- alpha-Al2O3 (space group R-3c, #167), complex formed by substitutional carbon on the oxygen site and substitutional carbon on the aluminum site (C_O–C_Al), in its lowest form at each charge: r2SCAN (remark: not checked against measurements) (1-/3-) thermodynamic transition level above the valence band edge 4.83 eV, dε(-1/-3)/dP, referenced to the VBM 37 meV/GPa, rate of change with pressure of E_C − E_T for the (-1/-3) level 13 meV/GPa
- Al7BN8 (space group Cm), Mn on B's site, an ordered alloy: r2SCAN with HSE06 band edges (remark: less sure for a partly filled d or f shell; the host's gap may be too narrow; this method missed its lab check) (2+/1+) thermodynamic transition level above the valence band edge 0.87 eV, (2+/1+) thermodynamic transition level below the conduction band edge 4.22 eV, (1+/0) thermodynamic transition level above the valence band edge 1.39 eV, (1+/0) thermodynamic transition level below the conduction band edge 3.70 eV, (0/1-) thermodynamic transition level above the valence band edge 2.30 eV, (0/1-) thermodynamic transition level below the conduction band edge 2.78 eV
- monoclinic HfO2, complex formed by substitutional tantalum on the hafnium site and substitutional indium on the hafnium site (Ta_Hf–In_Hf), in its lowest form at each charge: DD-r2SCAN (remark: not checked against measurements) (1+/0) thermodynamic transition level above the valence band edge 0.85 eV, dε(+1/0)/dP, referenced to the VBM -4 meV/GPa, rate of change with pressure of E_C − E_T for the (+1/0) level 12 meV/GPa
- an adatom of Al on free-standing monolayer SnS (puckered): r2SCAN+rVV10 + SOC (remark: one charge is never the lowest in HSE06 (negative U); such values missed their lab check) (1+/0) thermodynamic transition level above the valence band edge 1.31 eV, (1+/0) thermodynamic transition level below the conduction band edge 0.47 eV, (+1/0) transition level referenced to vacuum -3.65 eV, (0/1-) thermodynamic transition level above the valence band edge 1.40 eV, (0/1-) thermodynamic transition level below the conduction band edge 0.39 eV, (0/-1) transition level referenced to vacuum -3.56 eV
- alpha-CaF2, substitutional oxygen on the fluorine site (O_F), net spin 1 μB at charge +2 and 0 μB at charge +1: r2SCAN (remark: one charge would lose its carrier to a band; this method missed its lab check) (2+/1+) thermodynamic transition level above the valence band edge -0.06 eV, (2+/1+) thermodynamic transition level below the conduction band edge 8.09 eV
- 4H-SiC, complex formed by a silicon antisite on the carbon site and substitutional aluminum on the silicon site (Si_C–Al_Si), in its lowest form at each charge: DD-r2SCAN (remark: not checked against measurements) (1+/0) thermodynamic transition level above the valence band edge 0.82 eV, dε(+1/0)/dP, referenced to the VBM 13 meV/GPa, rate of change with pressure of E_C − E_T for the (+1/0) level -10 meV/GPa
- beta-Si3N4 (space group P63/m), C on Si's site, net spin 1 μB at charge +1 and 0 μB at charge 0: HISS (remark: this method missed its lab check) (1+/0) thermodynamic transition level above the valence band edge 1.02 eV, (1+/0) thermodynamic transition level below the conduction band edge 5.60 eV
- ordered Ga0.75Al0.25P (space group P-43m, #215), ruthenium interstitial defect (Ru_i), an ordered alloy: G0W0 from r2SCAN + r2SCAN relaxation energies (remark: a lower state may be missing; less sure for a partly filled d or f shell; a charge may not be stable; not converged with the cell's size; not checked against measurements) (1-/2-) thermodynamic transition level above the valence band edge 2.16 eV
- gamma-InSe (space group R3m, #160), lithium interstitial defect (Li_i): r2SCAN+rVV10 with HSE06 band edges + a hydrogenic model with r2SCAN's band mass (remark: a lower state may be missing) (1+/0) thermodynamic transition level above the valence band edge 1.14 eV, (1+/0) thermodynamic transition level below the conduction band edge 0.02 eV
- ordered Mg0.125Zn0.875Se (space group F-43m, #216), gold interstitial defect (Au_i), an ordered alloy: r2SCAN with HSE06 band edges (remark: a lower state may be missing; spin-orbit coupling matters here, and is left out; less sure for a partly filled d or f shell; a charge may not be stable; the host's gap may be too narrow) (1+/0) thermodynamic transition level above the valence band edge 2.37 eV, (1+/0) thermodynamic transition level below the conduction band edge 0.12 eV, (0/1-) thermodynamic transition level above the valence band edge 2.41 eV, (0/1-) thermodynamic transition level below the conduction band edge 0.09 eV
- 2H-AlN, complex formed by substitutional sulfur on the nitrogen site and substitutional magnesium on the aluminum site (S_N–Mg_Al), in its lowest form at each charge: DD-r2SCAN (remark: not checked against measurements) (1+/0) thermodynamic transition level above the valence band edge 0.79 eV, dε(+1/0)/dP, referenced to the VBM -2 meV/GPa, rate of change with pressure of E_C − E_T for the (+1/0) level 46 meV/GPa
- monoclinic ZrO2, complex formed by substitutional silicon on the zirconium site and substitutional carbon on the oxygen site (Si_Zr–C_O), in its lowest form at each charge: DD-r2SCAN (remark: not checked against measurements) (3+/2+) thermodynamic transition level above the valence band edge 3.22 eV, dε(+3/+2)/dP, referenced to the VBM -13 meV/GPa, rate of change with pressure of E_C − E_T for the (+3/+2) level 15 meV/GPa
- ordered Ga0.125Al0.875N (space group Cm, #8), substitutional bromine on the nitrogen site (Br_N), an ordered alloy, on the 4b site with 3 Al + 1 Ga neighbours at a mean 1.90 Å: DD-RSH-CAM (2+/1+) thermodynamic transition level above the valence band edge 4.88 eV, (2+/1+) thermodynamic transition level below the conduction band edge 1.11 eV, (1+/0) thermodynamic transition level above the valence band edge 5.23 eV, (1+/0) thermodynamic transition level below the conduction band edge 0.76 eV
- α-quartz GeO2 (space group P3121), vacancy of O, net spin 1 μB at charge +1 and 0 μB at charge 0, in a metastable form at charge 0: HSE06 (remark: one charge is never the lowest (negative U)) (1+/0) thermodynamic transition level above the valence band edge 3.65 eV, (1+/0) thermodynamic transition level below the conduction band edge 1.94 eV
- ordered Mg0.25Zn0.75Se (space group P-43m, #215), substitutional cobalt on the magnesium site (Co_Mg), an ordered alloy: r2SCAN with HSE06 band edges (remark: not converged with the cell's size; less sure for a partly filled d or f shell; a charge may not be stable; the host's gap may be too narrow; this method missed its lab check) (1+/0) thermodynamic transition level above the valence band edge 0.05 eV, (1+/0) thermodynamic transition level below the conduction band edge 2.59 eV
- Al8SbAs7 (space group F-43m), P on Al's site, an ordered alloy, on the 16e site with 3 As + 1 Sb neighbours at a mean 2.49 Å: DD-RSH-CAM (2+/1+) thermodynamic transition level above the valence band edge 0.75 eV, (2+/1+) thermodynamic transition level below the conduction band edge 1.03 eV, (1+/0) thermodynamic transition level above the valence band edge 1.11 eV, (1+/0) thermodynamic transition level below the conduction band edge 0.67 eV
- diamond cubic Si, complex formed by a substitutional aluminum dopant and a substitutional aluminum dopant (Al_Si–Al_Si), net spin 1 μB at charge -1 and 0 μB at charge -2: HSE06 (remark: the pair isn't bound at some charges) (1-/2-) thermodynamic transition level above the valence band edge 1.04 eV, (1-/2-) thermodynamic transition level below the conduction band edge 0.09 eV
- InAl3As4 (space group P-43m), Cu on Al's site, an ordered alloy: DD-RSH-CAM (remark: less sure for a partly filled d or f shell; this method missed its lab check) (0/1-) thermodynamic transition level above the valence band edge 0.26 eV, (0/1-) thermodynamic transition level below the conduction band edge 2.00 eV, (1-/2-) thermodynamic transition level above the valence band edge 1.42 eV, (1-/2-) thermodynamic transition level below the conduction band edge 0.84 eV
- MgAl2O4 spinel (space group Fd-3m, #227), zinc interstitial defect (Zn_i): G0W0 from r2SCAN + r2SCAN relaxation energies (remark: a lower state may be missing; the host's gap may be too narrow; not converged with the cell's size; not checked against measurements) (2+/0) thermodynamic transition level above the valence band edge 7.01 eV
- rhombohedral LaAlO3 (space group R-3c, #167), gold interstitial defect (Au_i): HSE06 (remark: a lower state may be missing; spin-orbit coupling matters here, and is left out; less sure for a partly filled d or f shell; r2SCAN misplaces the host's 4f levels; a charge may not be stable; the host's gap may be too narrow; this method missed its lab check) (3+/2+) thermodynamic transition level above the valence band edge 1.97 eV, (3+/2+) thermodynamic transition level below the conduction band edge 3.51 eV, (2+/1+) thermodynamic transition level above the valence band edge 2.09 eV, (2+/1+) thermodynamic transition level below the conduction band edge 3.39 eV
- α-BeO, silver interstitial defect (Ag_i): G0W0 from r2SCAN + r2SCAN relaxation energies (remark: a lower state may be missing; the guest may have taken a host atom's site; less sure for a partly filled d or f shell; the carriers may be the host's own; the host's gap may be too narrow; not converged with the cell's size; not checked against measurements) (1+/0) thermodynamic transition level above the valence band edge 7.45 eV, (0/1-) thermodynamic transition level above the valence band edge 8.01 eV
- cubic Sc2O3 (space group Ia-3), C on O's site: DD-RSH-CAM (remark: an unsure finite-size correction; the host's gap may be too wide) (6+/4+) thermodynamic transition level above the valence band edge 2.78 eV, (6+/4+) thermodynamic transition level below the conduction band edge 4.50 eV
- HfSiO4 (space group I41/amd), Ge on Hf's site, net spin 1 μB at charge +1 and 0 μB at charge 0: HISS (remark: this method missed its lab check) (1+/0) thermodynamic transition level above the valence band edge 1.06 eV, (1+/0) thermodynamic transition level below the conduction band edge 7.14 eV
- C (space group Fd-3m), Se on C's site, net spin 1 μB at charge -1 and 0 μB at charge -2, in a metastable form at charge -1: HSE06 (1-/2-) thermodynamic transition level above the valence band edge 4.99 eV, (1-/2-) thermodynamic transition level below the conduction band edge 0.31 eV
- ferroelectric LiTaO3 (space group R3c), interstitial Cu: r2SCAN with HSE06 band edges (remark: a lower state may be missing; less sure for a partly filled d or f shell; the host's gap is unsure; the guest may have taken a host atom's site) (3+/2+) thermodynamic transition level above the valence band edge 1.89 eV, (3+/2+) thermodynamic transition level below the conduction band edge 3.55 eV, (2+/1+) thermodynamic transition level above the valence band edge 2.85 eV, (2+/1+) thermodynamic transition level below the conduction band edge 2.59 eV
- sinoite (Si2N2O), complex formed by substitutional boron on the silicon site and substitutional aluminum on the silicon site (B_Si–Al_Si), in its lowest form at each charge: HSE06 (remark: its two charges lie on unlike sites or axes; not checked against measurements) (0/1-) thermodynamic transition level above the valence band edge 0.94 eV, dε(0/-1)/dP, referenced to the VBM 10 meV/GPa, rate of change with pressure of E_C − E_T for the (0/-1) level 48 meV/GPa
- alpha-quartz SiO2 (space group P3221), Au on Si's site, in its lowest form at each charge: HSEsol (remark: not checked against measurements) (0/1-) thermodynamic transition level above the valence band edge 2.16 eV
- ordered In0.5Al0.5P (space group P-4m2, #115), substitutional boron on the phosphorus site (B_P): DD-RSH-CAM (0/1-) thermodynamic transition level above the valence band edge 0.62 eV, (0/1-) thermodynamic transition level below the conduction band edge 1.76 eV, (1-/2-) thermodynamic transition level above the valence band edge 1.13 eV, (1-/2-) thermodynamic transition level below the conduction band edge 1.24 eV
- interstitial oxygen in low-density amorphous InGaZnO4 (5.53 g/cm³), at a site where it rests at charge 0 as a peroxide ion, with O bonded to Zn at 2.00 Å, Ga at 2.05 Å, In at 2.38 Å, and O bonded to Zn at 1.97 Å, Zn at 2.11 Å: r2SCAN (remark: a learned potential made the glass; not checked against measurements, and a related check on crystals missed; one site in one model; includes a lasting rearrangement of the glass) (0/2-) thermodynamic transition level above the valence band edge 0.51 eV
- CH-for-Se substitution in a free-standing octahedral (1T) HfSe2 monolayer: r2SCAN+rVV10 (remark: a shallow level, mostly set by the cell's size; depends on the cell's size; such values missed their lab check) (0/1-) thermodynamic transition level above the valence band edge 0.18 eV, (0/1-) thermodynamic transition level below the conduction band edge 0.77 eV, (0/-1) transition level referenced to vacuum -5.72 eV
- adatom of Zr on free-standing monolayer ZrNCl (β): r2SCAN+rVV10 (remark: a shallow level, mostly set by the cell's size; depends on the cell's size; the same atoms are lower as another defect; such values missed their lab check) (1+/0) thermodynamic transition level above the valence band edge 1.81 eV, (1+/0) thermodynamic transition level below the conduction band edge 0.38 eV, (+1/0) transition level referenced to vacuum -5.14 eV
- Dy2O3 (space group Ia-3), Mg on Dy's site, on the 8a site with 6 O neighbours at a mean 2.28 Å: HSE06 (remark: the carriers may be the host's own; a charge may not be stable; the host's gap may be too narrow; not checked against measurements; 4f levels left out) (3+/1+) thermodynamic transition level above the valence band edge 0.54 eV, (3+/1+) thermodynamic transition level below the conduction band edge 4.92 eV